First-principles data

When a Se atom occupying an O lattice site (site 1 of 3) in thortveitite-type calcium pyroarsenate (#12) (1 in 21) is calculated with rVV10 (remark: doubtful: it includes the strain energy of another functional's geometry), the substitution energy is 3.92 eV.
When V2Pd (Fd-3m) is calculated with LDA (remark: doubtful: the average over energy may be far from the value at the Fermi level itself, and can even change the other way), the DOS near EF (about ±0.4 eV) is 0.970 states/eV per atom.
When a neutral O interstitial in GeO₈Ti₃ (#115) (48-atom cell, from the pure elements) is calculated with MACE-MPA-0 (machine-learned potential), the formation energy E_f is 1.37 eV.
When a neutral Bi interstitial in Bi₂F₈Fe (#12) (33-atom cell) is calculated with HSE (remark: doubtful), the computed largest energy gap near the Fermi level is 1.146 eV.
When Ag₃Ba₂GeIn₃Li (#115) is calculated with GGA-PBEsol, the volume per atom is 25.2 Å³/atom.
When Ir₃Ru (#166) is calculated with SevenNet-0 (machine-learned potential), the volume per atom is 14.4 Å³/atom.
When an I atom occupying an At lattice site in AtBiS (#11) (1 in 8) is calculated with r²SCAN+D3(BJ), the computed largest energy gap near the Fermi level is 1.643 eV and the computed energy gap between occupied and unoccupied states is 1.643 eV.
When a Cd atom occupying a Ga lattice site in Ga₂MgSrZn (#119) (1 in 10) is calculated with HSE, the DOS near EF (about ±0.4 eV) is 0.382 states/eV per atom.
When a neutral O interstitial in Ca₆O₈Ti (#225) (30-atom cell, from the pure elements) is calculated with GGA-PBEsol, the formation energy E_f is 0.57 eV.
We ran r²SCAN+D3(BJ) on a (112̄0) slab of Al₂N₂Ti₃V (#156) (5.9 Å film) and found that its DOS near EF (about ±0.2 eV) is 0.637 states/eV per atom.
We ran r²SCAN on a (112̄0) slab of Mg₃Rh₄Ti (#166) (10.9 Å film) and found that its workfunction is 4.23 eV.
When a (1 1 0) slab of MoN₃Y (#11) (6.0 Å film) is calculated with r²SCAN+rVV10, the E_vac − E_VBM is 5.68 eV.
We ran rev-vdW-DF2 on a (0 0 1) slab of Nb₂Pt₃ (#71) (7.1 Å film) and found that its DOS near EF (about ±0.2 eV) is 1.600 states/eV per atom.
We ran r²SCAN on Ge₃Mg₄Sr (#123) and found that its a-axis length is 4.538 Å and its c lattice constant is 8.776 Å.
We ran PET-OMAD-S (machine-learned potential) on AsGa₇N₃Sb₃ (#1) and found that its polycrystalline shear wave velocity is 2.686 km s⁻¹ and its θD^el is 335.8 K.
We ran AM05 on a (112̄0) slab of Ag₄CuIn (#156) (7.3 Å film) (remark: doubtful: it includes the strain energy of another functional's geometry) and found that its surface energy σ is 0.94 J/m^2.
We ran r²SCAN+D3(BJ) on Ag₁₃Pd₃ (#38) and found that its DOS near EF (about ±0.4 eV) is 0.240 states/eV per atom.
We ran rVV10 on an As atom occupying a Se lattice site (site 2 of 2) in MoSeTe (#44) (1 in 8) and found that its substitution energy is 1.22 eV.
We ran r²SCAN+rVV10 on a neutral Rh interstitial in YRhBC (P4/nmm) (32-atom cell) and found that its DOS near EF (about ±0.4 eV) is 0.407 states/eV per atom.
When a (1 0 0) slab of D022 vanadium trialuminide (7.5 Å film) is calculated with r²SCAN (remark: doubtful: it includes the strain energy of another functional's geometry), the surface energy σ is 2.04 J/m^2.
We ran HSE on FeMnS₃ (#11) and found that its DOS near EF (about ±0.2 eV) is 0.245 states/eV per atom, its degree of spin polarisation around EF is 73.45 % and its highest spin magnetic moment among all atomic sites is 3.531 Bohr magnetons.
When Nb3SnC (Cmcm) is calculated with MS-B86bl, the volume per atom is 16.2 Å³/atom.
We ran HSE on a Cl atom occupying a Se lattice site in S₄Se₃Zn₇ (#146) (1 in 6) and found that its substitution energy is 1.84 eV.
When the (110) surface of K2NaIrH6 (Fm-3m) (8.5 Å film) is calculated with HSE, the computed energy band gap is 3.01 eV.